According to PBE+D3, BiAsF10 (P4/m) (remark: doubtful: it includes the strain energy of another functional's geometry) has a formation energy of -1.9 eV/atom. According to PBE+D3(BJ), a 2D sheet of monoclinic MoSeTe (#11) (1 ML) has a formation energy of -0.3 eV/atom. According to DFT (PBE), HfV2H4 (I41/a) has a formation energy of -0.3 eV/atom. According to PET-OMat-S (machine-learned potential), rhombohedral GaP (#166) has a formation energy of -0.3 eV/atom. Measurements on GaP (F-43m) find a formation enthalpy of -101 kJ/mol. According to DFT (PBEsol), Hf3Ge2 (P4/mbm) has a formation energy of -0.8 eV/atom. According to DFT (PBE), Al2PSb (Cm) has a formation energy of -0.4 eV/atom. At the vdW-DF-cx level, a sheet of 3R-WS2 (R3m) (1 layer) shows a formation energy of -0.9 eV/atom. According to DFT (PBE), hexagonal Nb₄ZrHf₃N₈ (#187) (remark: doubtful: it includes the strain energy of another functional's geometry) has a formation energy of -1.4 eV/atom. At the SevenNet-l3i5 (machine-learned potential) level, AlGaO3 (R3c) shows a formation energy of -2.4 eV/atom. According to PBE+D3(BJ), a 2D sheet of monoclinic Ga₃TlGe₄Te₄ (#8) (1 ML) has a formation energy of -0.1 eV/atom. According to rev-vdW-DF2, a 2D sheet of monoclinic Hf₂SSe₂Te (#6) (1 ML) (remark: doubtful: it includes the strain energy of another functional's geometry) has a formation energy of -1.3 eV/atom. At the PET-OMat-S (machine-learned potential) level, orthorhombic In₄PSbAs₂ (#25) shows a formation energy of -0.2 eV/atom.